DFT-HSE06 predicts that ZnPd₆W (P4/mmm, #123) has a DOS within ~0.4 eV of EF of 0.268 states/eV per atom.